DFT results

- V₂MoMn(110) surface (space group Fm3̄m, No. 225), 10.4 Å slab: PBEsol surface energy 3.21 J/m2
- NbV₂C (space group Cmcm, No. 63): r²SCAN density of states within about 0.2 eV of the Fermi level 0.458 states/eV per atom
- Hf₂Au₃Cu, (110)-oriented film, ≈7 Å thick, Au → Ag substitution at the outermost Au sites: BEEF-vdW density of states within about 0.2 eV of the Fermi level 0.771 states/eV per atom
- Mg2Pb5S7 (space group C2/m), neutral S vacancy (site 3 of 4), 42-atom cell: HSE06 calculated widest gap near the Fermi level 0.515 eV, calculated gap between filled and empty levels 0.515 eV
- Ba2AuSi (space group R3m), neutral Ba vacancy (site 2 of 2), 28-atom cell: HSEsol density of states within about 0.4 eV of the Fermi level 0.528 states/eV per atom
- Ti2PdCu2 (space group P4/nmm), (110) surface, 9.0 Å film: HSE06 density of states within about 0.2 eV of the Fermi level 0.490 states/eV per atom
- AlB2-type YB₂(101̄1) surface, 20.5 Å slab: PBEsol work function 3.23 eV
- RbCl₂F(010) surface (space group Cm, No. 8), 11.5 Å slab: HSE06 electron affinity 2.81 eV